Computed values

crystal & case & functional & remark & result \\
\hline
amorphous SiO$_2$ surface with 4.1 OH nm⁻² & etch step (*O)3Si(OH) + HCl(g) → (*O)2SiCl(OH) + *OH (HCl breaking the Si-O back bond), Si site with initial Si–O bond lengths of 1.59, 1.61, 1.64 and 1.65 Å, cell area 1.45 nm² & r²SCAN+rVV10 & one patch of a glass that a learned potential made; one site of one small amorphous model; the surface is metastable, as it has a lower form & new Si–Cl bond length in the product 2.06 Å; new O–H bond length in the product 0.96 Å \\
H-terminated Si(100)-(2×1), one H per dimer atom & etch step (*Si)2SiCl2 + Cl(g) → (*Si)SiCl3 + *Si• (Cl• breaking the Si-Si back bond; once the site has reacted with 1 HCl), simulation cell with a 1.18 nm² cross-section parallel to the surface & r²SCAN+rVV10 & the path was followed in a higher electronic state & new Si–Cl bond length in the product 2.06 Å \\